formula	system	method	remark	²H quadrupolar coupling constant (C_Q) [MHz]	asymmetry η<sub>Q</sub> of the quadrupole coupling tensor
amorphous In-Ga mixed oxide with a molar In-to-Ga ratio of 1:2	H atom (of a hydroxyl; nearest O at 0.982 and 2.06 Å; its O has Ga at 1.94 Å (which has 4 O), Ga at 2.04 Å (6 O), In at 2.46 Å (3 O)) at interstitial H (charge -1; as a hydroxyl; nearest metals Ga at 2.5 Å, Ga at 2.6 Å, In at 2.9 Å, In at 3.1 Å and Ga at 3.3 Å)	r²SCAN	such values missed their lab check, which had only other elements; a learned potential made the glass; it may ionize in a larger cell; metals trap two of the electrons, and in HSE06 such forms are almost never as stable as charge +1	0.249	0.02